compound & case & method & remark & QTAIM charge of the reacting O atom at the transition state [e] & QTAIM charge of the reacting H atom at the transition state [e] & QTAIM charge of the reacting Hf atom at the transition state [e] & QTAIM charge of the reacting N atom at the transition state [e] \\
\hline
a-SiO₂ (4.1 OH/nm²) & reaction O-H* + Hf(NMe2)4 → O-Hf(NMe2)3* + HNMe2 (Hf(NMe2)4 = tetrakis(dimethylamido)hafnium) at a full inhibitor layer of butyltrihydroxysilane (bound by Si(nBu)(OH)3 + H* → SiC4H11O2* + H2O; 2.8 per nm²), slab cell with a surface area of 1.45 nm² & r2SCAN+rVV10 & an unconfirmed saddle; one patch of a glass that a learned potential made; the slab has a lower form & -1.59 & 0.50 & 2.39 & -1.22 \\